{"compound": "Ba2MnCu2", "space_group": "P-3m1, no. 164", "method": "r²SCAN+rVV10", "maximum local magnetic moment [Bohr magnetons]": 3.93, "magnetisation μ0M [T]": 0.34, "spin polarization ratio at the Fermi energy (absolute value) [%]": 16, "E(lowest non-FM order) − E(FM) [meV per magnetic atom]": 20.7}
{"compound": "In4SbAs3", "space_group": "Pmn2_1, no. 31", "method": "the study of doping limits (r²SCAN, against HSE06's band edges)", "p-type Fermi-level pinning energy above the valence-band maximum [eV]": -0.59, "n-type Fermi-level pinning position below the conduction band edge [eV]": -1.16}
{"compound": "LiMnPd14S16", "space_group": "Cm", "system": "(010) surface", "method": "r2SCAN meta-GGA", "specific surface energy [J m-2]": 0.9}
{"compound": "Ba4TiN4", "space_group": "P-1, no. 2", "system": "(110) surface", "method": "r2SCAN meta-GGA", "specific surface energy [J m-2]": 0.6}
{"compound": "Y2Ru3Si3", "space_group": "P4/nmm, no. 129", "method": "r2SCAN meta-GGA", "volumetric mass density [g/cc]": 6.71, "energy relative to competing phases [meV atom⁻¹]": 2, "cohesive energy of the solid [eV/atom]": 6.08, "density of states at the Fermi level [per eV per atom]": 0.46}
{"compound": "ScP", "space_group": "F-43m", "method": "r²SCAN+rVV10", "shear modulus G [GPa]": 11, "E-modulus [GPa]": 30}
{"compound": "Ta4C3", "space_group": "P6_3/mmc, no. 194", "method": "r2SCAN meta-GGA", "E_form [eV/atom]": -0.7}
{"compound": "AlCrV2O6", "space_group": "Ibca, no. 73", "method": "HSE06 hybrid DFT", "V/N [Å^3/atom]": 10}
{"compound": "Sc2InGa2", "space_group": "P4/mbm", "method": "r2SCAN meta-GGA", "K0 [GPa]": 84}
{"compound": "Na4Ga3Ge3O12(BH4)", "space_group": "P-43n, no. 218", "method": "HSE06 hybrid DFT", "calculated direct band gap [eV]": 5.57}
{"compound": "CdGaAlSe4", "space_group": "I-4, no. 82", "system": "point defect Be_Al", "method": "the study of a defect (r²SCAN+rVV10, against HSE06's band edges, with one trapped carrier's self-interaction removed)", "formation energy of the defect with the Fermi level at mid-gap, under growth conditions that favour it [eV]": 0.46}
{"compound": "GaB6", "space_group": "R-3m", "method": "r2SCAN meta-GGA", "elongation ratio of the Wulff shape": 1.3, "ECS flatness": 1, "area fraction of the dominant facet family in the Wulff shape [%]": 36, "Wulff-averaged surface energy [J m-2]": 1.54, "energy of formation of a 5 nm nanocrystal [eV/atom]": 0.256, "ECS sphericity": 0.94}